First-principles data

Task: estimate the MACE-MPA-0 (machine-learned potential) result for CrZn (P4/nmm) (on the lattice of CrAl).
Answer: single-crystal elastic constant C44 64.33 GPa, isotropic Poisson ratio (VRH) 0.230, longitudinal sound velocity v_l (polycrystalline) 4.356 km s⁻¹, polycrystalline shear wave velocity 2.579 km s⁻¹ and elastic-constant Debye temperature T_D 359.7 K